First-principles data

free-standing (-111) slab of monoclinic (P21/c) Hf0.5Zr0.5O2 with 5 cation layers, Hf and Zr in alternate planes, bare; r2SCAN+rVV10 (remark: the same calculation in HSE06 missed its lab check; the k-mesh can miss a band edge); ionization energy (IE) from the bulk VBM to the mean vacuum level of the two faces: 7.21 eV
an isolated pair of neutral Ar and Ag atoms, lowest electronic state found, the interaction energy over the bare nuclei's repulsion; scalar-relativistic r2SCAN (remark: not checked against measurements); screening function at an interatomic distance of 0.25 Å: 0.183; screening function at an interatomic distance of 0.3 Å: 0.147; screening function at an interatomic distance of 0.35 Å: 0.117; screening function at an interatomic distance of 0.4 Å: 0.0934; screening function at an interatomic distance of 0.45 Å: 0.0758; screening function at an interatomic distance of 0.5 Å: 0.0624
α-cristobalite SiO2(101) with 4.9 single silanols per nm², etch step (*O)3Sn(OH) + HF(g) → (*O)3SnF + H2O(g) (HF replacing OH; Sn in place of the reacting Si atom), 1.63 nm² cell; HSE06-D3(BJ)//r2SCAN+rVV10 (remark: the saddle covers only a later part of the step); calculated gap between the highest occupied and lowest unoccupied levels of the thin slab at the TS, including surface states: 5.85 eV
clean Cu(111) surface, reaction [C4H9S]* + RuCp2 → C5H5* + [C4H9S]Ru(C5H5) (RuCp2 = bis(cyclopentadienyl)ruthenium) at a full inhibitor layer of butanethiol (bound by BuSH → C4H9S* + ½ H2; 6.1 per nm²), less one molecule per cell,, 1.48 nm² cell; optB88-vdW//r2SCAN+rVV10 (remark: not checked against measurements; from a constrained structure, not a true saddle; the products lie above the transition state; the top may be a constrained point on the way into the layer); ETS − E(separated reactants): 1.97 eV
gaseous Si(NHtBu)(OMe)3; PBE0-D3(BJ); molecular dipole moment: 1.01 D; energy of the highest occupied molecular orbital: -6.86 eV; calculated HOMO-LUMO separation: 6.61 eV; zero-point vibrational energy (ZPVE): 703.3 kJ/mol; entropy at 298 K and standard pressure: 554 J/(mol K); strongest IR band position (harmonic): 1147 1/cm
clean AlAs (110), reaction AsH3(g) → AsH2* + H* (dissociative adsorption; AsH2 goes to the Al atom and H to the As atom) at two bonded surface atoms (bare Al and bare As), 1.36 nm² cell; HSE06-D3(BJ)//r2SCAN+rVV10 (remark: not checked against measurements); energy of adsorption before reaction, with negative values for bound states: -1.01 eV; energy change on going from the separated reactants to the product: -0.44 eV; reaction energy relative to the separated reactants, product at the best site found: -1.01 eV
single H atom inserted into amorphous Ir45Ta55, mean over cells, without zero-point energy; r2SCAN (remark: this method missed its lab check on diffusion barriers; a learned potential made the glass); solution energy per atom at the most stable site relative to H2 gas: -0.44 eV
SiH2(NEt2)2 adsorbed on bare Mo(110), coverage 0.65 per nm², intact; rev-vdW-DF2 (remark: at best metastable, as a reacted form is lower in r2SCAN+rVV10); shortest Si(adsorbate)-Mo(surface) bond length: 2.49 Å
P at the grain boundary of a Σ5 (001) twist bicrystal of fcc Rh, 1.38 solute atoms per nm²; r2SCAN (remark: this method missed its lab check); impurity segregation energy at its preferred segregation site, relative to its preferred site in bulk rhodium (negative if bound): -1.27 eV
amorphous In-Zn-O with In:Zn = 1:5, O atom (bonded to 1 In and 2 Zn; 3.73 Å from the defect) at an O vacancy (charge 0; the missing O was bonded to 4 Zn; nearest metals Zn at 1.4 Å, Zn at 1.7 Å, Zn at 2.1 Å, Zn at 2.5 Å and Zn at 3.6 Å); r2SCAN (remark: such values missed their lab check; a learned potential made the glass); electric quadrupole coupling constant C_Q of the O-17 nucleus: 4.93 MHz; quadrupolar asymmetry parameter ηQ: 0.70
O at the Σ7 (321)/[-111] symmetric tilt GB in bcc W, one solute atom per 0.94 nm²; RPBE (remark: only its sign in r2SCAN was checked against measurements); change in Griffith work of interfacial separation per solute atom (Rice-Wang, negative if embrittling), solute at the energetically preferred site on either fracture surface: -2.60 eV
amorphous HfO2 with 6.7 OH/nm², reaction O-H* + Hf(NEtMe)4 → O-Hf(NEtMe)3* + HNEtMe (Hf(NEtMe)4 = tetrakis(ethylmethylamido)hafnium) at a full inhibitor layer of aniline (bound by aniline + OH* → C6H6N* + H2O; 4.2 per nm²), less one molecule per cell,, 1.19 nm² cell; optB88-vdW//r2SCAN+rVV10 (remark: not checked against measurements; a surface atom is drawn up, over an unknown barrier; an unconfirmed saddle; crowded by its periodic images; one patch of a glass that a learned potential made); transition-state energy relative to the adsorbed state: 0.96 eV